{"formula": "ordered SnS₁.₄Se₀.₆", "sg": "P3m1, no. 156", "case": "P3m1 chemical order, 10% hetero-pairs", "xc": "DFT-PBE", "remark": "doubtful: it includes the strain energy of another functional's geometry", "total energy minus that of the P3m1 configuration in which 30% of pairs are unlike [meV atom⁻¹]": -1.051}
{"formula": "W4S3Se5", "sg": "P3m1", "case": "P3m1 order with 15% unlike pairs", "xc": "RPBE", "remark": "doubtful: it includes the strain energy of another functional's geometry", "total energy minus that of the P3m1 configuration in which 30% of pairs are unlike [meV atom⁻¹]": 1.151}